compound & symmetry & system & method & result \\
\hline
HgCdGeS$_{4}$ & #82 & - & HSE06+D3 & V/N 23 Å3/atom \\
intermetallic Fe$_{10}$Pt$_{17}$Al$_{3}$ & #2 & - & r2SCAN meta-GGA & V/N 14 Å3/atom \\
CrV2O4 & I41/amd & - & r2SCAN meta-GGA & ρ$_{calc}$ 4.96 g cm⁻³; ΔE vs. competing phases 101 meV atom⁻¹; cohesive energy E$_{c}$ 5.83 eV atom⁻¹; electronic density of states at the Fermi level N(E$_{F}$) 0.38 per eV per atom \\
intermetallic Hf$_{3}$Os$_{2}$Au$_{2}$ & #139 & - & r2SCAN meta-GGA & modulus of elasticity in shear 83 GPa; modulus of elasticity in tension 220 GPa \\
HfZrSiS2 & P4/nmm & - & r2SCAN meta-GGA & magnetic moment 0.0 μ_B/atom \\
Sc$_{8}$B$_{8}$N$_{3}$Br & #156 & - & r2SCAN meta-GGA & fraction of the Wulff shape covered by the predominant {hkl} family 84 %; elongation ratio of the Wulff shape 1 \\
Ge$_{2}$TeSe & #10 & - & HSE06 hybrid DFT & calculated E$_{gap}$ 0.3 eV \\
cesium mercury carbide Cs$_{2}$Hg$_{3}$C$_{22}$ & #10 & - & r2SCAN meta-GGA & V/N 14 Å3/atom \\
Ti$_{3}$C$_{2}$Bi & #194 & - & r2SCAN meta-GGA & bulk modulus B 143 GPa \\
vanadium oxide V$_{8}$O$_{7}$ & #225 & without spin polarization & r2SCAN meta-GGA & ρ$_{calc}$ 6.22 g cm⁻³; cohesive energy E$_{c}$ 5.54 eV atom⁻¹; electronic density of states at the Fermi level N(E$_{F}$) 0.698 per eV per atom \\
Nb$_{6}$I$_{13}$F & #9 & - & r2SCAN+rVV10 & modulus of elasticity in shear 10 GPa; modulus of elasticity in tension 25 GPa \\
scandium nickel boride ScNi$_{3}$B$_{2}$ & #191 & - & r2SCAN meta-GGA & V/N 10 Å3/atom \\
Sc3Ni6Si2 & Im-3m & (100) surface, no spin & DFT (PBEsol) & surface energy σ 2.1 J/m^2 \\
Hf10Ga3C6 & Pm & - & r2SCAN meta-GGA & formation energy from the elements -0.8 eV atom⁻¹ \\
Y11Ni60C6 & Im-3m & - & r2SCAN meta-GGA & modulus of elasticity in shear 56 GPa; modulus of elasticity in tension 151 GPa \\
cadmium diarsenide & #98 & (211) surface plane & r2SCAN+rVV10 & surface energy σ 0.7 J/m^2 \\